Calculated properties

bare (110) face of tungsten, WF6 adsorbed on a full inhibitor layer of butanethiol (bound by BuSH → C4H9S* + ½ H2; 6.1 per nm²), 1.48 nm² cell | r2SCAN+rVV10 (remark: the adsorbed precursor is ionized, so this holds only at about one per cell) | nearest-neighbour distance from the molecule's F to inhibitor H: 2.41 Å | height of the precursor's W relative to the undisturbed layer's topmost non-H atom: 3.0 Å | Q_Bader(adsorbate): -0.51 e